DFT results

| compound | symmetry | method | result |
|---|---|---|---|
| RbLi2Ga2(BO3)3 | P2/c | DFT-r2SCAN | max. phonon frequency 1450 cm⁻¹; highest LO phonon frequency at Γ 1448 cm⁻¹; average phonon frequency 515 cm⁻¹; Debye temperature θ_D from the average phonon frequency 988 K; largest gap in the phonon spectrum 188 cm⁻¹; energy of zero-point lattice vibrations 95.8 meV/atom |
| BaAu2SnSeS3 | P1 | HSE06+SOC | intrinsic Seebeck coefficient at 900 K with DOS scattering -194 μV K⁻¹ |